Calculated properties

HSE06 ΔSCF on r²SCAN+rVV10 geometries run on amorphous HfO2 with 6.7 OH per nm², surface O atom (bonded to H and Hf, and to Hf of the adsorbate; donating an H bond to O; 2.7 Å below the adsorbate-free surface's top heavy atom) beside the adsorbed product of the step O-H* + O-HfCl3* → (O)2HfCl2* + HCl (earlier: HfCl4 binds at O-H and loses Cl as HCl), coverage 0.84 per nm² (remark: its lab check passed, but had no case like this; one small patch, and a learned potential made the glass; the product may have lower forms) finished: core-level O 1s binding energy (from the vacuum level of the adsorbate-free surface, calibrated to one measured line) = 535.56 eV, core-level O 1s binding-energy shift (relative to the substrate's own line) = 1.21 eV
PBEsol ΔSCF on r²SCAN+rVV10 geometries run on α-cristobalite SiO2(101) with 4.9 single silanols per nm², O atom (in C5O5W; bonded to C; 4.8 Å above the adsorbate-free surface's top heavy atom) of the adsorbed product of the step W(CO)6 → W(CO)5* + CO, coverage 0.61 per nm² (remark: its lab check passed, but had no case like this; the product may have lower forms) finished: core-level O 1s binding energy (from the vacuum level of the adsorbate-free surface, calibrated to one measured line) = 537.96 eV, core-level O 1s binding-energy shift (relative to the substrate's own line) = 0.01 eV